First-principles data

Compound; System; Method; Remark; Result
a-Si3N4 with 4.3 NH2/nm² and 4.3 NH/nm²; "reaction [C2H3O2]* + Hf(NEtMe)4 → NEtMe* + [C2H3O2]Hf(NEtMe)3 (Hf(NEtMe)4 = tetrakis(ethylmethylamido)hafnium) at a full inhibitor layer of acetic acid (bound by AcOH + NH2* → C2H3O2* + NH3; 4.3 per nm²), less one molecule per cell,, A = 1.16 nm², P = 10 Pa"; transition-state theory on rev-vdW-DF2//r2SCAN+rVV10; "not checked against measurements; crowded by its periodic images; from a constrained structure, not a true saddle; its edge-sharing tetrahedra may be unusually reactive; one patch of a glass that a learned potential made; the slab has a lower form; with estimated vibrations"; log10(k/s⁻¹) from the adsorbed state at 250 °C -8.2
non-crystalline SiO2 with 4.1 surface OH groups per square nanometer; "reaction [C11H19O2]* + Ru(EtCp)2 → EtCp* + [C11H19O2]Ru(EtCp) (Ru(EtCp)2 = bis(ethylcyclopentadienyl)ruthenium) at a full inhibitor layer of 2,2,6,6-tetramethyl-3,5-heptanedione (enol) (bound by Hthd + OH* → C11H19O2* + H2O; 1.4 per nm²), A = 1.45 nm², P = 10 Pa"; transition-state theory on HSE06-D3(BJ)//r2SCAN+rVV10; "not checked against measurements; a structure isn't fully relaxed; from a constrained structure, not a true saddle; one patch of a glass that a learned potential made; the reference layer relaxed to a lower form; the slab has a lower form; with estimated vibrations"; log10(k/s⁻¹) from the adsorbed state at 250 °C -73.1
hydroxylated m-ZrO2(-111), bridging OH coverage 4.5 nm⁻²; "reaction [C6H5N]H* + Hf(NMe2)4 → [C6H5N]Hf(NMe2)3* + HNMe2 (Hf(NMe2)4 = tetrakis(dimethylamido)hafnium) at a full inhibitor layer of aniline (bound by aniline + OH* → C6H6N* + H2O; 2.3 per nm²), less one molecule per cell,, A = 1.33 nm², P = 10 Pa"; transition-state theory on HSE06-D3(BJ)//r2SCAN+rVV10; "not checked against measurements; from a constrained structure, not a true saddle; the top may be a constrained point on the way into the layer; with estimated vibrations"; log10(k/s⁻¹) from the adsorbed state at 250 °C 5.0
bare Ru(0001); "reaction Hf(NEtMe)4 → Hf(NEtMe)3* + NEtMe* (Hf(NEtMe)4 = tetrakis(ethylmethylamido)hafnium) at a full inhibitor layer of acetic acid (bound by AcOH → C2H3O2* + ½ H2; 7.6 per nm²), 1.57 nm² cell, gas at 10 Pa"; transition-state theory on optB88-vdW//r2SCAN+rVV10; "not checked against measurements; a surface atom is drawn up, over an unknown barrier; from a constrained structure, not a true saddle; its electronic state is in doubt; with estimated vibrations"; log10(k/s⁻¹) from the adsorbed state at 250 °C -46.4
clean (110) facet of Cu; "reaction Hf(NMe2)4 → C8H23HfN4* + H* (by C-H scission; Hf(NMe2)4 = tetrakis(dimethylamido)hafnium) at a full inhibitor layer of butanethiol (bound by BuSH → C4H9S* + ½ H2; 5.6 per nm²), A = 1.08 nm², P = 10 Pa"; transition-state theory on rev-vdW-DF2//r2SCAN+rVV10; "not checked against measurements; a surface atom is drawn up, over an unknown barrier; from a constrained structure, not a true saddle; the inhibitors move aside, over an unknown barrier; with estimated vibrations"; log10(k/s⁻¹) from the adsorbed state at 250 °C -24.8
non-crystalline HfO2 with 6.7 surface OH groups per square nanometer; reaction OH* + BuSH → SBu* + H2O (BuSH = butanethiol), A = 1.19 nm², P = 10 Pa; transition-state theory on ωB97M-V//r2SCAN+rVV10; "r2SCAN+rVV10 missed its lab check on sticking probabilities; a lower path may exist; one patch of a glass that a learned potential made; with estimated vibrations"; log10(k/s⁻¹) from the adsorbed state at 250 °C 7.1
non-crystalline Al2O3 with 7.2 surface OH groups per square nanometer; reaction Ta(NMe2)5 → Ta(NMe2)4* + NMe2* (Ta(NMe2)5 = pentakis(dimethylamido)tantalum), A = 1.11 nm², P = 10 Pa; transition-state theory on ωB97M-V//r2SCAN+rVV10; "r2SCAN+rVV10 missed its lab check on sticking probabilities; a higher saddle may lie on the way; a lower path may exist; crowded by its periodic images; includes a rearrangement of the surface; one patch of a glass that a learned potential made; other bonds change too; the slab has a lower form; with estimated vibrations"; log10(k/s⁻¹) from the adsorbed state at 250 °C -13.3
bare W(110); "reaction Ru(EtCp)(dmpd) → C14H19Ru* + H* (by C-H scission; Ru(EtCp)(dmpd) = (2,4-dimethylpentadienyl)(ethylcyclopentadienyl)ruthenium), 1.13 nm² cell, gas at 10 Pa"; transition-state theory on optB88-vdW//r2SCAN+rVV10; "r2SCAN+rVV10 missed its lab check on sticking probabilities; crowded by its periodic images; from a constrained structure, not a true saddle; the adsorbed molecule has a nearly broken bond; with estimated vibrations"; log10(k/s⁻¹) from the adsorbed state at 250 °C -5.1
TiN(100) (clean surface); "reaction RuCp2 → C10H9Ru* + H* (by C-H scission, on the surface's metal atoms; RuCp2 = bis(cyclopentadienyl)ruthenium) at a full inhibitor layer of butylphosphonic acid (bound by BuPO3H2 → PC4H10O3* + ½ H2; 5.6 per nm²), A = 1.78 nm², P = 10 Pa"; transition-state theory on optB88-vdW//r2SCAN+rVV10; "not checked against measurements; a surface atom is drawn up, over an unknown barrier; from a constrained structure, not a true saddle; its electronic state is in doubt; with estimated vibrations"; log10(k/s⁻¹) from the adsorbed state at 250 °C -90.7
clean (110) facet of Mo; "reaction MoOCl4 → MoOCl4* (between the inhibitors) at a full inhibitor layer of butanethiol (bound by BuSH → C4H9S* + ½ H2; 5.9 per nm²), A = 1.54 nm², P = 10 Pa"; transition-state theory on rev-vdW-DF2//r2SCAN+rVV10; "not checked against measurements; each molecule is taken to wait as the bound ion; from a constrained structure, not a true saddle; the adsorbed precursor is ionized, so this holds only at about one per cell; the inhibitors move aside, over an unknown barrier; the top may be a constrained point on the way into the layer; with estimated vibrations"; log10(k/s⁻¹) from the adsorbed state at 400 °C -5.9